Q: What does PBE give for Ga6N3AsP2 (P31m)?
A: The electronic DOS in a window of about ±0.4 eV centered on the Fermi energy is 0.097 states/eV per atom.

Task: estimate the PBE result for LaCu2Si2 (I4/mmm).
Answer: electronic DOS in a window of about ±0.4 eV centered on the Fermi energy 0.288 states/eV per atom

Task: estimate the PBEsol result for a P substitutional on Ge in Ge2SiC (P-4m2) (1/16 substitution).
Answer: electronic DOS in a window of about ±0.4 eV centered on the Fermi energy 0.131 states/eV per atom

Task: estimate the WC result for Ni substituting for Co (14-fold site) in Fe3Co2Pt (P2/m) (25% Ni).
Answer: electronic DOS in a window of about ±0.4 eV centered on the Fermi energy 0.885 states/eV per atom, spin polarization near the Fermi level -44.40 %, net spin magnetic moment per cell 22.61 μB and largest on-site spin moment 2.804 μB

Task: estimate the PBEsol result for a neutral O interstitial defect in ordered Sn0.4Si0.6 (Cm) (30 atoms per supercell).
Answer: electronic DOS in a window of about ±0.4 eV centered on the Fermi energy 0.194 states/eV per atom

Task: estimate the PBEsol result for a C substitutional on N (next to 2 Nb and 4 Ta) in ordered Ta0.5Nb0.5N (Pmm2) (dopant: C, 12.5%) (remark: doubtful).
Answer: electronic DOS in a window of about ±0.4 eV centered on the Fermi energy 0.238 states/eV per atom

Q: What does r2SCAN give for O substituting for N in Zr3CN (R3c) (1 in 6)?
A: The electronic DOS in a window of about ±0.4 eV centered on the Fermi energy is 0.559 states/eV per atom.

Task: estimate the r2SCAN result for Ga substituting for In (next to 10 Au and 2 Ni) in Ni5Au7AgIn3 (Amm2) (1 in 6).
Answer: electronic DOS in a window of about ±0.4 eV centered on the Fermi energy 0.569 states/eV per atom